compound; symmetry; system; method; remark; result
GaAl2P3; P3m1; +1.6% uniaxial strain along [0001], other dimensions held; DFT (r2SCAN); -; lowest zone-center optical phonon frequency (negative if imaginary) 89.95 cm^-1
Si2H2Cl4; P2_1/c; at 2 GPa; rVV10; -; lowest zone-center optical phonon frequency (negative if imaginary) 49.16 cm^-1
Ca2HfFeO6; Fm-3m; -; DFT (PBEsol); -; lowest zone-center optical phonon frequency (negative if imaginary) -193.1 cm^-1
Ru11Si5; Pm-3m; -; MACE-MPA-0 (machine-learned potential); -; lowest zone-center optical phonon frequency (negative if imaginary) -98.43 cm^-1
RhFeBi2O8; Cmmm; -; SevenNet-l3i5 (machine-learned potential); -; lowest zone-center optical phonon frequency (negative if imaginary) 49.09 cm^-1
InSbTe2; P4/mmm; -; MACE-MPA-0 (machine-learned potential); -; lowest zone-center optical phonon frequency (negative if imaginary) -60.39 cm^-1
RbBeP; P6_3/mmc; -; optPBE-vdW; -; lowest zone-center optical phonon frequency (negative if imaginary) 58.28 cm^-1
AgMnZnAsTe4; I-4; -; PET-OMat-S (machine-learned potential); -; lowest zone-center optical phonon frequency (negative if imaginary) 41.93 cm^-1
MnZnF4; Pnc2; -; DFT (PBEsol); not the ground state; lowest zone-center optical phonon frequency (negative if imaginary) 98.18 cm^-1
Mn2Sn; P-62m; -; MACE-MPA-0 (machine-learned potential); -; lowest zone-center optical phonon frequency (negative if imaginary) 48.73 cm^-1
indium monoselenide; -; ultrathin sheet; SevenNet-l3i5 (machine-learned potential); -; lowest zone-center optical phonon frequency (negative if imaginary) 30.69 cm^-1
HfMnCoPt; Pmmm; -; PET-OMat-S (machine-learned potential); -; lowest zone-center optical phonon frequency (negative if imaginary) 104.4 cm^-1
C8H9NSe; P-1; -; HSE06+D3(BJ); doubtful: the cell isn't fully relaxed; lowest zone-center optical phonon frequency (negative if imaginary) 46.10 cm^-1
TaRuCo2; P4/mmm; +2.4% uniaxial strain along [100]; BEEF-vdW; -; lowest zone-center optical phonon frequency (negative if imaginary) 136.4 cm^-1
CoB2PbO6; R-3; -; PET-OMat-S (machine-learned potential); -; lowest zone-center optical phonon frequency (negative if imaginary) 149.0 cm^-1
C7H13Cl2N; P2_12_12_1; at 1 GPa; PET-OMAD-S+D3(BJ) (machine-learned potential); -; lowest zone-center optical phonon frequency (negative if imaginary) 42.03 cm^-1
orthorhombic BeSiN2; Pna21; -0.8% uniaxial strain along [010]; DFT (PBEsol); -; "lowest zone-center optical phonon frequency (negative if imaginary) 288.0 cm^-1; average high-frequency dielectric constant 4.598; zero-frequency electronic refractive index (directional average) 2.144"
C12O12Ru4S4; I-43m; at 4.5 GPa; r2SCAN+rVV10; -; lowest zone-center optical phonon frequency (negative if imaginary) 87.21 cm^-1
Au2Al3; P-3m1; -; EAM (force field); -; lowest zone-center optical phonon frequency (negative if imaginary) 63.65 cm^-1
SrV10O15; Cmce; +3% uniaxial strain along [010]; GAM; doubtful; lowest zone-center optical phonon frequency (negative if imaginary) -27.83 cm^-1
Mn2GeSn; P4/mmm; -; DFT (LDA); "not the ground state; doubtful: it relaxed to a cell whose proportions differ from the given one's by over 8%"; lowest zone-center optical phonon frequency (negative if imaginary) 115.2 cm^-1
AsSO; I4/mmm; -; SevenNet-0 (machine-learned potential); -; lowest zone-center optical phonon frequency (negative if imaginary) -219.7 cm^-1
Li2PdSe2; Cmc21; -; DFT (PBEsol); -; lowest zone-center optical phonon frequency (negative if imaginary) 20.39 cm^-1
Ca2MgAg4Zn3; P-4m2; -; PET-MAD-S 1.6 (machine-learned potential); -; lowest zone-center optical phonon frequency (negative if imaginary) 50.16 cm^-1